Calculated properties

formula; space group; case; experimental value; functional; remark; result
Cr2AlC MAX phase; -; -; a = 2.862, c = 12.832 Å (Cr2AlC type); r2SCAN; -; "unit cell dimension a 2.822 Å; c 12.63 Å"
Sn3Ge4Si3; Imm2; Ga substituting for Sn (site 2 of 3), 1 in 9; -; r2SCAN; -; "unit cell dimension a 4.123 Å; unit cell dimension b 4.120 Å; c 29.43 Å; avg. dopant–NN distance (4 neighbors) 2.434 Å; volume change per atom -1.598 %"
MgYAuCu (110); F-43m; 9.5 Å film; -; PBEsol; -; near-Fermi-level density of states (DOS, window half-width ≈ 0.2 eV) 0.738 states/eV per atom
TaCr3S8; R-3m; neutral chromium interstitial, 24-atom cell; -; HSE06; -; "total magnetization of the cell 20.07 Bohr magnetons; largest atomic spin magnetic moment 2.925 Bohr magnetons"
CdZn2O3; Cc; neutral O vacancy (site 2 of 3), 36-atom cell, from the pure elements; -; HSE06; doubtful: it includes the strain energy of another functional's geometry; formation energy E_f 3.42 eV
ScTiNi2 (110); P4/mmm; 6.4 Å film; -; PBEsol; -; near-Fermi-level density of states (DOS, window half-width ≈ 0.2 eV) 0.763 states/eV per atom
A15 Nb3Sn; Pm-3n; Pd substituting for Sn, 1 in 8; -; r2SCAN+SOC; -; substitutional energy 0.60 eV
GaAlO3; R3c; -; -; PBEsol; -; "polycrystalline shear modulus in the Voigt-Reuss-Hill approximation 122.9 GPa; polycrystalline Young's modulus (Hill) 313.0 GPa; C11 426.9 GPa; C12 168.3 GPa; C13 123.1 GPa; C33 392.0 GPa"
ScIrAl2 (001); Cmcm; 10.5 Å film; -; TM; doubtful: it includes the strain energy of another functional's geometry; surface energy γ 1.94 J/m²
HfZr2Pd4As4; P1; neutral zirconium interstitial, 33-atom cell, from the pure elements; -; optB88-vdW; doubtful: it includes the strain energy of another functional's geometry; formation energy E_f -1.40 eV
WRu2; I41/amd; (001) surface, 17.6 Å film; -; WC; -; electron work function 4.65 eV
HfTiSe3Te; P21/m; neutral tellurium antisite on the hafnium site, 24-atom cell, from the pure elements; -; r2SCAN; doubtful: it includes the strain energy of another functional's geometry; formation energy E_f 4.76 eV
Ca3AsClBr2; P4/mmm; Sb substituting for As, 1 in 4; -; HSE06; -; "computed widest band gap in the vicinity of the Fermi level 2.524 eV; computed HOMO-LUMO energy gap ΔE_HL 2.524 eV"
CaSn2S5; Pmmn; -; -; optB88-vdW; -; hole conductivity effective mass (directional harmonic mean) 0.777 m_e
LaIr3Ni2; P6/mmm; neutral iridium antisite on the nickel site, 36-atom cell, from the pure elements; -; PBEsol; -; formation energy E_f 0.51 eV
K3Ag3As2; R-3m; -; -; PBEsol; -; "C33 50.71 GPa; C44 12.32 GPa; VRH Poisson's ratio 0.305; polycrystalline longitudinal elastic wave velocity v_l 3.061 km/s; polycrystalline transverse sound velocity 1.622 km/s; elastic Debye temperature θ_D 180.2 K"